- gaseous HfCl2(OH), name: dichloro(hydroxo)hafnium: binary-encounter-Bethe (BEB) theory on G0W0 levels//ωB97X-D3(BJ) (remark: not checked against measurements) total electron-impact ionization cross section at 8 eV 0.0697 Å², total electron-impact ionization cross section at 10 eV 0.376 Å², total electron-impact ionization cross section at 12 eV 0.657 Å², total electron-impact ionization cross section at 15 eV 2.59 Å², total electron-impact ionization cross section at 20 eV 5.83 Å², total electron-impact ionization cross section at 30 eV 9.87 Å²
- amorphous In-Ga oxide (In:Ga = 1:2), Ga atom (bonded to 4 O; 2.88 Å from the defect) at interstitial H (charge -1; as H on metal; nearest metals Ga at 1.6 Å, Ga at 1.8 Å, Ga at 2.9 Å, Ga at 3.1 Å and In at 3.2 Å): DFT-r2SCAN (remark: not checked against measurements; a learned potential made the glass; usually not the lowest form at this charge; includes a lasting rearrangement of the glass; without the cell's charged background, about 0.2 eV higher per unit of positive charge; with the core hole its sign may differ) initial-state Ga 1s binding-energy shift (relative to its element's mean in the defect-free film) -0.48 eV, initial-state Ga 1s binding-energy shift (relative to the same atom without the defect) -0.35 eV
- reaction of CrO₂Cl₂ with Si₂Cl₆ to form CrO₂(SiCl₃)Cl and SiCl₄ in the gas phase: PW6B95-D3(BJ)//ωB97X-D3(BJ) (remark: not checked against measurements) activation enthalpy at 298 K (from separated reactants, singlet path) 192.5 kJ/mol
- the gas-phase abstraction MoO2(acac)2 + CH3 → MoO2(CH3C(O)CHC(CH2)O)(acac) + CH4, acac: acetylacetonate: PBE0-D3(BJ)//ωB97X-D3(BJ) (remark: the same calculation in ωB97M-V missed its lab check on activation energies) activation enthalpy at 298 K (from separated reactants, doublet path) 17.5 kJ/mol
- amorphous oxide of In and Zn in the atomic ratio 1:1, In atom (with a share of the trapped electrons; neighbours O at 2.11, 2.14, 2.26 and 2.46 Å; nearest metal In at 2.83 Å; 1.69 Å from the defect) at an O vacancy with one H 4.6 Å away (charge -1; as H on metal; the missing O was bonded to 3 In and 1 Zn; the metals nearest to the vacant site are In at 1.7 Å, In at 2.3 Å, In at 2.5 Å, In at 2.5 Å and Zn at 3.5 Å): DFT-r2SCAN (remark: a learned potential made the glass; it may ionize in a larger cell; metals trap two of the electrons, and in HSE06 such forms are almost never as stable as charge +1) gain of s electrons in the atom's sphere (relative to the same atom without the defect) 0.16
- Ge-doped α-Ga₂O₃ (R-3c) with 6.25% of the Ga sites substituted (2.6×10²¹ cm⁻³), periodic array of neutral dopants, at the undoped r2SCAN lattice, no spin-orbit coupling: LAK on r²SCAN geometries (remark: the same calculation in HSE06 missed its lab check) calculated change in the band gap (undoped host with as many electrons in jellium) -0.030 eV, optical effective mass (undoped host with as many electrons in jellium) 0.532 m_e, unscreened plasma energy (undoped host with as many electrons in jellium) 2.59 eV
- RuSi (Pm-3m), Be migration by the vacancy mechanism, on Si's site, paired with a vacancy of Si: optB86b-vdW on r²SCAN geometries (remark: not checked against measurements; activation energies built on it missed their lab check) migration barrier (in all three dimensions) 1.88 eV, top of the highest hop in which the guest moves (above the lowest guest-vacancy pair) 1.25 eV
- NH₂/NH-terminated β-Si₃N₄(0001) (6.0 NH₂ nm⁻², 6.0 NH nm⁻²), band of the skeletal bend at C bonded to O and Ru (mixed with the skeletal bend at Ru bonded to six C and N; the higher in wavenumber of 2 such; one mode per cell) at the reacting site after the step Ru(chd)(CO)3 → Ru(chd)(CO)2* + CO (chd = 1,3-cyclohexadiene), 1.5 nm² cell: r²SCAN+rVV10 (remark: the product may have lower forms; less sure, as it couples to atoms that were held) share of the named motion in the band 43 %
- a-InGaZnO (In:Ga:Zn = 1:2:1) with one O atom replaced by Cl, at an O site originally bonded to Ga at 1.84 Å, Ga at 1.87 Å, Zn at 2.33 Å: DFT-r2SCAN (remark: a learned potential made the glass; not checked against measurements; one site in one model) Fermi level, counted upwards from the conduction band minimum, at which the ion takes two electrons and parts into a neutral O vacancy and a distant ion (charge +1) 1.00 eV
- reaction Ni(CH3CH(CH3)NC(CH3)NC(CH3)CH3)(iPr-amd)* → Ni(iPr-amd)* + CH3CH(CH3)NC(CH3)NC(CH3)CH3* on Al-terminated Ni2Al3(10-11), iPr-amd: N,N'-diisopropylacetamidinate: rev-vdW-DF2 (remark: the saddle has no imaginary mode on a rigid slab) Ni-N distance in the transition state (breaking bond) 2.31 Å, net Bader charge on the adsorbate in the transition state -3.65 e, zero-point correction to the forward barrier -0.01 eV
- monoclinic BiSbTe₃ (#10), H at the Te position, an ordered alloy, on the 2n site with 1 Sb + 2 Bi neighbours at a mean 3.04 Å: r²SCAN+rVV10 distance from the H atom to its nearest neighbour, Sb (charge +1) 1.80 Å, displacement of the H atom from the lattice site (charge +1) 1.20 Å, distance from the H atom to its nearest neighbour, Sb (charge -1) 1.77 Å, displacement of the H atom from the lattice site (charge -1) 1.28 Å
- the gas-phase ligand exchange VCl4 + Al(N(CH3)2)3 → V(N(CH3)2)Cl3 + Al(N(CH3)2)2Cl: r²SCAN-D4//ωB97X-D3(BJ) (remark: not checked against measurements) reaction enthalpy at 298 K -95.4 kJ/mol